Calculated properties

Within r²SCAN+rVV10, ordered In0.5Ga0.5S(010) in No. 11 (d_slab = 9.2 Å) is found to have an ionization energy of 5.04 eV.